| compound | space group | case | theory | remark | result |
|---|---|---|---|---|---|
| SrAgO2 | P4/mmm | +1.6% uniaxial strain along [001], other dimensions held | BEEF-vdW | - | near-Fermi-level density of states (DOS, window half-width ≈ 0.2 eV) 0.171 states/eV per atom; average electron speed at the Fermi level 7.707 10⁵ m/s; strain energy Es 1.338 meV atom⁻¹; σ (uniaxial, tension positive) 1.926 GPa |
| TiVC | Cmmm, no. 65 | - | r2SCAN-L | doubtful: it includes the strain energy of another functional's geometry | formation energy per atom -0.64 eV per atom |
| WTiSe3Te | P3m1, no. 156 | - | rVV10 | - | formation energy per atom -0.56 eV per atom |
| VP | P-6m2, no. 187 | - | PBEsol | - | phonon-induced electrical resistivity parallel to the basal plane at 300 K 34.96 micro-ohm cm; phonon-limited resistivity along the c axis at 300 K 14.12 micro-ohm cm; electron-phonon coupling parameter 0.159; 300 K electron mean free path 13.61 nm |
| CuBi2ReO6 | C2/m, no. 12 | - | HSE06 | - | calculated Eg (direct) 1.966 eV |
| RuSe2 | Pa-3, no. 205 | - | PET-OMAD-S (machine-learned potential) | - | VRH shear modulus G 100.9 GPa; VRH Young's modulus 245.4 GPa; elastic stiffness constant C11 314.3 GPa; elastic stiffness constant C12 58.89 GPa; elastic stiffness constant C44 86.15 GPa; Hill-averaged Poisson ratio 0.216 |
| Ag3SbO4 | P-43n, no. 218 | uniaxial strain ∥ [110]: +2% | HSE12 | doubtful | calculated band gap 1.21 eV |
| IrSF | P3m1, no. 156 | - | r2SCAN+rVV10 | - | lowest q = 0 optical phonon frequency ν_opt (minus sign if imaginary) 249.4 cm-1 |
| MgCd3Ge8 | R-3m | - | r2SCAN | - | mean atomic volume 22.1 Å^3/atom |
| CsKCaBrI3 | Imm2 | on the lattice of CsRbCaBrI3 | HSE06+BSE | - | Eb (lowest direct exciton) 0.726 eV; lowest bright exciton energy 4.051 eV; n at 589 nm including e–h interaction 1.976 |
| Sc3Os2Au | P4/mmm | - | HSEsol | - | mean atomic volume 16.8 Å^3/atom |
| MgZr3N4 | I4/mmm, no. 139 | - | r2SCAN | - | intrinsic resistivity at 300 K 21.3 micro-ohm cm |
| ordered Ta0.5Nb0.5As | Imm2, no. 44 | - | LDA | - | mean atomic volume 16.8 Å^3/atom |
| InCdVBr6 | P312, no. 149 | - | PBEsol | - | elastic stiffness constant C13 11.59 GPa; elastic stiffness constant C33 15.78 GPa; elastic stiffness constant C44 8.42 GPa; largest single-site spin moment (m_max) 1.921 μB; Hill-averaged Poisson ratio 0.323; vL (polycrystal) 2.437 km s⁻¹ |
| SrAlSiN3 | P21, no. 4 | - | r2SCAN | - | mean atomic volume 12.2 Å^3/atom |
| NaGeSb | P63mc, no. 186 | +2% isotropic strain within the (0001) plane | HSEsol+SOC | - | mean atomic volume 27.9 Å^3/atom |